{"formula": "aqueous cleavage of the B-O bond of B(OH)F-OSi(OH)3 (a cluster model of borosilicate glass) by F⁻ with NH4⁺", "case": "3 extra explicit H2O, [preassociated etchant] = 1 M, associative mechanism", "xc": "ωB97M-V/C-PCM//B3LYP-D4", "remark": "this method missed its lab check", "Gibbs free energy of association of the separated reactants into the reactant complex at 25 °C [kJ mol⁻¹]": 9.9, "ΔG of the first intermediate (adduct) vs. separated reactants at 25 °C [kJ mol⁻¹]": -34.4, "ΔG of the second intermediate vs. separated reactants (adduct, 25 °C) [kJ mol⁻¹]": 33.0, "ΔG of the product complex vs. separated reactants (25 °C) [kJ mol⁻¹]": -23.7}
{"formula": "beta-Si3N4", "sg": "P6_3/m, #176", "case": "Hf_Si–Al_Si pair, charge 0, spin 1/2, about Cs symmetry, nucleus: Al with 4 N at 1.79 to 1.86 Å, part of the defect, 1.86 Å from the atom with the most spin", "xc": "HSE06", "²⁷Al nuclear quadrupole coupling constant (NQCC) [MHz]": -9.08, "quadrupolar asymmetry parameter ηQ": 0.77, "site spin magnetisation (Voronoi-cell integration) [electrons]": -0.002, "s contribution to the site's PAW-sphere spin magnetisation [electrons]": -0.002, "Np↑ − Np↓ in the atom's PAW sphere [electrons]": -0.005, "d-orbital spin population in the atom's PAW sphere [electrons]": 0.002}
{"formula": "interstitial H in non-crystalline In-Si oxide of metal ratio In:Si = 14:1", "case": "charge +1, H bonded to an O whose In neighbours lie at 2.19, 2.21, 2.37 Å, next O at 1.67 Å from the H", "xc": "r2SCAN", "remark": "a learned potential made the glass; this method's wavenumbers just missed their lab check", "harmonic wavenumber of the O–H stretching mode [cm⁻¹]": 3118, "d_O-H [Å]": 0.995, "Bader charge on H [e]": 0.61}
{"formula": "α-quartz SiO2(0001) surface at a geminal hydroxyl coverage of 9.7 nm⁻²", "case": "S atom (bonded to O of the surface; accepting an H bond from O) of adsorbed atomic S, surface concentration Γ = 0.70 nm⁻²", "xc": "PBEsol ΔSCF on r2SCAN+rVV10 geometries", "remark": "not checked against measurements; at best metastable, as a reacted form is lower", "XPS chemical shift of S 2p3/2 vs. S bonded to 2 H in H2S(g) [eV]": -2.12}